Simulation summary

According to HSE06+D3, Kr in P63/mmc has an average volume per atom of 55.6 A^3/atom. At the r2SCAN level, PuNaCO₅ in P6₃/mmc (+1.2% biaxial strain in the (11-20) plane) shows a net spin moment of 0.38 μ_B/atom. At the MACE-MPA-0 (machine-learned potential) level, RhThP in F4̄3m shows a heat of formation of -0.96 eV per atom. At the rev-vdW-DF2 level, LuInCl6 in C2/c shows a calculated bandgap of 3.48 eV. According to rev-vdW-DF2, 2H-vanadium disulfide (+2.4% shear strain between [1-100] and [0001]) has a N(E) within ~0.2 eV of EF of 0.564 states/eV per atom, a spin polarization near the Fermi level of -34.82 %, a largest local magnetic moment (spin contribution) of 0.700 Bohr magnetons, a strain-induced change in total energy of 0.332 meV/atom and a τ of 0.249 GPa. At the HSE06 level, Zr3SiAs in Cmcm shows a heat of formation of -0.90 eV per atom. According to SG4, YCuPbS3 in P21/m has an average volume per atom of 20.7 A^3/atom. At the PBEsol level, TiFe2Al in P4/mmm (remark: without LO-TO splitting) shows an ω_max(Γ) of 366 cm⁻¹. According to PBEsol, Co2Au3In2Bi in Pmm2 (at 8 GPa) has a cell length a of 4.328 Å, a cell length b of 6.199 Å, a cell parameter along the c axis of 5.110 Å, a density of 13.90 g/cm³, an average nearest-neighbor distance of 2.657 Å and a smallest first-neighbour distance of gold of 2.715 Å. At the r2SCAN level, zircon-type LuVO4 in I41/amd (-1% uniaxial strain along [110]) shows an average transverse strain of 0.414 %. At the PBEsol level, zinc aluminate in Cmcm shows a vt (polycrystal) of 3.891 km s⁻¹ and a θD from elastic constants of 632.8 K. At the r2SCAN level, ordered Ta₀.₅Nb₀.₅As in Imm2 (+2.4% biaxial strain in the (001) plane) shows a largest As–ligand distance in the first coordination shell of 2.666 Å and an εzz (z normal to the (001) plane) of -2.143 %.